Calculated properties

| Compound | System | Theory | Remark | (σ_xx + σ_yy)/2 with z along the plane normal, tensile positive [GPa] |
|---|---|---|---|---|
| monoclinic (P21/c) ZrO2 with Ga on 12.5% of the cation sites and compensating vacancies on 3.12% of the O sites | clamped to the polar phase's (111) plane at -2% biaxial strain, in its own lowest orientation, one quasi-random Zr28Ga4O62 cell | r2SCAN+rVV10 | the monoclinic phase is strongly distorted | -2.4 |